Computed values

When V7Ir (space group I4/mmm) is calculated with HSE06, the bulk elastic modulus is 239 GPa.
We ran PBEsol on SrLiAs (space group P6_3/mmc) and found that its bulk elastic modulus is 43 GPa.
We ran HSE06 on Zr2NbMo3 (space group R-3m) and found that its bulk elastic modulus is 192 GPa.
When Hf2TaTiCr8 (space group P-4m2) is calculated with r2SCAN, the bulk elastic modulus is 218 GPa.
When GeSi5C6 (space group P-4m2) (on the lattice of SnSi5C6) is calculated with PET-MAD-S 1.6 (machine-learned potential), the bulk elastic modulus is 165 GPa.
When Ba5Bi2OS (space group P4/mmm) is calculated with PBEsol, the bulk elastic modulus is 37 GPa.
We ran PBEsol on PdAg (space group Pmmn) and found that its bulk elastic modulus is 158 GPa.
When La2Au6Tl (space group P-3m1) (on the lattice of La2Au6Al) is calculated with r2SCAN, the bulk elastic modulus is 122 GPa.
When MnCo2Al (space group Fm-3m) is calculated with optB88-vdW, the bulk elastic modulus is 197 GPa.
When carbon diselenide (space group Pa-3) is calculated with r2SCAN+D3(BJ), the bulk elastic modulus is 7 GPa.
We ran PET-OMAD-S (machine-learned potential) on YSc2As3 (space group I4/mmm) and found that its bulk elastic modulus is 86 GPa.
When Pd4Ag2MgZn (space group P4/mmm) is calculated with PBEsol, the bulk elastic modulus is 145 GPa.
We ran PET-OMat-S (machine-learned potential) on CaFeAs2O6 (space group R3) and found that its bulk elastic modulus is 27 GPa.
We ran EAM (force field) on Co5Ni4 (space group I4/mmm) and found that its bulk elastic modulus is 187 GPa.
We ran MACE-MPA-0+D3(BJ) (machine-learned potential) on HgGe2O5 (space group P-1) and found that its bulk elastic modulus is 112 GPa.
When Hf3V2In3 (space group Immm) is calculated with PBEsol, the bulk elastic modulus is 123 GPa.